With r2SCAN, we obtain for CrCs2MnS4 [No. 44] a density of 3.37 g/cm³, an energy above competing phases of 21 meV/atom and a cohesive energy of 3.70 eV/atom. Calculations on SrRh4Sn2 [I4/mcm] with PBE yield a density of 8.80 g/cm³, an energy above competing phases of 32 meV/atom, a cohesive energy of 4.80 eV/atom and a states at Fermi level of 1.05 per eV per atom. Calculations on As2La3LiTe3 [No. 193] with PBE yield a density of 6.59 g/cm³, a cohesive energy of 4.38 eV/atom and a states at Fermi level of 0.20 per eV per atom. With PBE, we obtain for IrPS [No. 31] a density of 8.91 g/cm³, an energy above competing phases of 43 meV/atom and a cohesive energy of 5.34 eV/atom. In the lab, IrPS (pyrite type) shows a density of 9.4 g/cm³ (298 K, X-ray density). Calculations on W6Co6Be [R-3m] with r2SCAN yield a density of 15.16 g/cm³, an energy above competing phases of 75 meV/atom, a cohesive energy of 6.11 eV/atom and a states at Fermi level of 0.78 per eV per atom. Calculations on pyrite-type nickel disulfide with PBE yield a density of 4.60 g/cm³, an energy above competing phases of 54 meV/atom, a cohesive energy of 3.87 eV/atom and a states at Fermi level of 0.76 per eV per atom. As measured, it has a density of 4.45 g/cm³ (pycnometry). Calculations on Ag3F7Ni2 [No. 12] with r2SCAN+U yield a density of 5.67 g/cm³ and an energy above competing phases of 65 meV/atom. Calculations on BSb3Ti5 [No. 193] with r2SCAN yield a density of 6.76 g/cm³, a cohesive energy of 4.81 eV/atom and a states at Fermi level of 0.37 per eV per atom. Calculations on CoMnSi2 [No. 31] with PBE yield a density of 5.88 g/cm³, an energy above competing phases of 157 meV/atom, a cohesive energy of 4.88 eV/atom and a states at Fermi level of 0.69 per eV per atom. With r2SCAN+rVV10, we obtain for FFrI [No. 166] a density of 4.92 g/cm³ and an energy above competing phases of 64 meV/atom. Calculations on MgNiO2 [No. 141] with r2SCAN+U yield a density of 5.19 g/cm³ and an energy above competing phases of -4 meV/atom. With LAK, we obtain for LiPSr [No. 62] a density of 3.17 g/cm³ and an energy above competing phases of 17 meV/atom. With r2SCAN+U, we obtain for Be2Fe(PO4)2 [P-3] a density of 3.32 g/cm³ and an energy above competing phases of -31 meV/atom. With PBEsol, we obtain for Cu7Na3S7 [No. 160] a density of 4.27 g/cm³ and a states at Fermi level of 0.61 per eV per atom. Calculations on potassium magnesium carbonate (K2Mg(CO3)2) [No. 166] with r2SCAN+rVV10 yield a density of 2.86 g/cm³, an energy above competing phases of -16 meV/atom and a cohesive energy of 5.40 eV/atom. When it is measured, the density is 2.671 g/cm³ (single crystal). Calculations on BeOsV [No. 62] with r2SCAN yield a density of 11.71 g/cm³, an energy above competing phases of 199 meV/atom, a cohesive energy of 5.76 eV/atom and a states at Fermi level of 0.65 per eV per atom. Calculations on C2Co2Sr [No. 139] with r2SCAN yield a density of 6.22 g/cm³, an energy above competing phases of 74 meV/atom, a cohesive energy of 5.31 eV/atom and a states at Fermi level of 0.23 per eV per atom. Calculations on CoNb6Rh [No. 200] with PBE yield a density of 8.88 g/cm³, an energy above competing phases of 39 meV/atom, a cohesive energy of 6.75 eV/atom and a states at Fermi level of 0.74 per eV per atom. With r2SCAN, we obtain for LiPbRhZr [No. 99] a density of 9.09 g/cm³, an energy above competing phases of 163 meV/atom, a cohesive energy of 4.33 eV/atom and a states at Fermi level of 0.34 per eV per atom. Calculations on CuS2Tm [No. 62] with r2SCANh yield a density of 6.16 g/cm³ and an energy above competing phases of -15 meV/atom. With r2SCAN+U, we obtain for AgF6Ni2 [No. 14] a density of 5.13 g/cm³ and an energy above competing phases of 42 meV/atom. With r2SCAN, we obtain for Al6AuZr2 [No. 65] (no spin) a density of 5.53 g/cm³, a cohesive energy of 4.44 eV/atom and a states at Fermi level of 0.42 per eV per atom. With r2SCAN, we obtain for Ir3PdTa4 [No. 123] a density of 18.40 g/cm³, an energy above competing phases of 35 meV/atom, a cohesive energy of 7.73 eV/atom and a states at Fermi level of 0.66 per eV per atom. With r2SCAN, we obtain for CaGdH6Ru [No. 216] a density of 5.49 g/cm³, an energy above competing phases of 35 meV/atom, a cohesive energy of 3.56 eV/atom and a states at Fermi level of 0.29 per eV per atom. With r2SCAN, we obtain for CrMn4S5 [No. 36] a density of 3.39 g/cm³, an energy above competing phases of 72 meV/atom and a cohesive energy of 4.12 eV/atom. Calculations on Yb2NiSi [R3m] with PBE yield a density of 7.28 g/cm³, an energy above competing phases of 39 meV/atom, a cohesive energy of 3.65 eV/atom and a states at Fermi level of 1.45 per eV per atom. Calculations on Ag2AuIn4Sn2 [No. 164] with r2SCAN yield a density of 8.40 g/cm³, an energy above competing phases of 46 meV/atom, a cohesive energy of 2.89 eV/atom and a states at Fermi level of 0.35 per eV per atom. Calculations on CsV3Bi4Te [P6/mmm] with r2SCAN yield a density of 7.53 g/cm³, a cohesive energy of 3.16 eV/atom and a states at Fermi level of 0.30 per eV per atom. With r2SCAN, we obtain for Sr2NiIrO6 [I4/m] a density of 7.18 g/cm³, an energy above competing phases of -41 meV/atom and a cohesive energy of 5.17 eV/atom. Calculations on Mg10Ni5O16 [No. 139] with r2SCAN+U yield a density of 4.54 g/cm³, an energy above competing phases of 45 meV/atom and a states at Fermi level of 0.09 per eV per atom. Calculations on AsMn2Ni2Sb [No. 115] with r2SCAN yield a density of 7.39 g/cm³, an energy above competing phases of 19 meV/atom, a cohesive energy of 3.91 eV/atom and a states at Fermi level of 0.30 per eV per atom. With r2SCAN, we obtain for RbScO2 [P63/mmc] (no spin) a density of 4.61 g/cm³ and a cohesive energy of 5.55 eV/atom.